formula; system; functional; remark; result
TiN(001)/a-HfO₂/TiN(001) stack with 5.2 extra O atoms per nm²; "Ti atom (bonded to 1 F at 1.92 Å and 5 N at 2.08 to 2.17 Å; bonded to the added F; in the electrode's outer plane) at F on O's site (1.9 Å into the amorphous HfO2 from the electrode's outer plane) in a stack"; r²SCAN ΔSCF; "atoms' shifts narrowly missed their lab check; one small model of the interface; the stack has a lower, rebuilt form"; core-level Ti 2p binding-energy shift (relative to the same atom without the defect) 0.05 eV
anatase titanium(IV) oxide; vanadium at the Ti position, charge +1, atom: Ti with 6 O at 1.91 to 2.09 Å, 3.0 Å from the defect; HSE06 ΔSCF on r²SCAN geometries; such values missed their lab check, which had only other elements; core-level Ti 2p binding-energy shift (relative to the perfect crystal) 0.10 eV